Simulation summary

alpha-AlNaH4(001) surface, top layer 2 H, then NaAl, from the bulk band edges by HSE → ionisation energy 7.20 eV
Sn2Zn2Sb3As(100) surface (space group C2), top layer a half layer of Sb, then ZnSn, from the bulk band edges by r2SCAN+rVV10 → ionisation energy 4.67 eV
V2Mg2O7(001) surface (space group C2/c), top layer Mg, then O, from the bulk band edges by HSE → ionisation energy 8.65 eV
ordered GeSe0.75S0.25(001) surface (space group P-1), top layer 2 Ge, then SeS, from the bulk band edges by r2SCAN+rVV10 → ionisation energy 4.89 eV
CeRu4P12 (space group Im-3), (211) surface, ending in P over CeRu2, from the bulk band edges by r²SCAN → ionisation energy 4.34 eV
TaIr3Ba4O12(01-12) surface (space group R-3m), top layer Ba, then O, from the bulk band edges by r²SCAN → ionisation energy 2.89 eV
Ti2CaSrO6(210) surface (space group Pmc2_1), top layer O, then O, O and SrCaTi2, from the bulk band edges by r²SCAN → ionisation energy 6.84 eV
LiMn2O4 (space group C2/m), (110) surface, ending in Mn over Li, from the bulk band edges by HSE → ionisation energy 3.32 eV
antiperovskite PbCa3O(111) surface (space group Pm-3m), top layer a half layer of O, then Ca3Pb, from the bulk band edges by r²SCAN → ionisation energy 3.44 eV
KBiO2 (space group C2/c), (11-1) surface, ending in K over O, from the bulk band edges by r²SCAN → ionisation energy 3.62 eV
MoScO4(010) surface (space group Pbcn), top layer 2 O, then Mo, from the bulk band edges by r2SCAN+U → ionisation energy 5.34 eV
YVO2(SeO3)2 (space group Aem2), (110) surface, ending in O over O and O, from the bulk band edges by HSE → ionisation energy 8.30 eV